Calculated properties

1. Ga-O bond breaking by H3PO4(aq) in Ga2O3 modeled as a GaF2(H2O)-OGa(OH)2(H2O) cluster, microsolvated by 3 extra waters, 1 mol/L etchant, metal binds the entering ligand first: PBE0-D3(BJ)/SMD//B3LYP-D4 (remark: this method missed its lab check; includes the metal's uptake of water; the metal may hold too few waters; forms with a further bridge, which can be much lower, were left out) ΔG(separated reactants → product complex) at 25 °C -22.0 kJ mol⁻¹
2. H3PO4-mediated Si–O bond cleavage of Si(OH)F2-OH in water, 3 additional explicit H₂O, etchant at 1 mol L⁻¹, associative reaction path: LC-ωPBE-D3(BJ)/SMD//B3LYP-D4 (remark: this method missed its lab check) ΔG(separated reactants → product complex) at 25 °C 17.5 kJ mol⁻¹